DFT results

Formula; Symmetry; Functional; Remark; Highest Γ-point phonon frequency [cm⁻¹]
cubic IrIn2; Fm-3m; PBEsol; without LO-TO splitting; 150
Fe8Al3; R-3m; EAM (force field); without LO-TO splitting; 353
tetragonal Sr4PbS5; I4/m; PBEsol; without LO-TO splitting; 222
rhombohedral MgCu2Zn4; R-3m; SevenNet-0 (machine-learned potential); without LO-TO splitting; 269
monoclinic Ti2RhS4; C2/m; PBEsol; without LO-TO splitting; 400
tetragonal ordered Sr0.5Ca0.5Ag; P4/mmm; PET-MAD-S 1.6 (machine-learned potential); without LO-TO splitting; 175
tetragonal CaY4Rh5; P4/mmm; PBEsol; without LO-TO splitting; 247
tetragonal ordered Cd0.2Zn0.8Se0.8Te0.2; I-4m2; Stillinger-Weber (force field); without LO-TO splitting; 321
Cu2CoBr4; I-42m; PBEsol; without LO-TO splitting; 237
InAlBi2; I-42d; PET-OMAD-S (machine-learned potential); without LO-TO splitting; 272
monoclinic Zr4BTe4; C2/m; PBEsol; without LO-TO splitting; 560
hexagonal LaIrAl; P-62m; PET-OMat-S (machine-learned potential); without LO-TO splitting; 313
tetragonal MgRu2Al3; P4/mmm; SevenNet-l3i5 (machine-learned potential); without LO-TO splitting; 414
tetragonal Y3Pd2Al; P4/mmm; SevenNet-l3i5 (machine-learned potential); without LO-TO splitting; 238
hexagonal Fe3As; P6_3/mmc; PBEsol; without LO-TO splitting; 284
orthorhombic Ca2ScO3; Immm; PBEsol; without LO-TO splitting; 432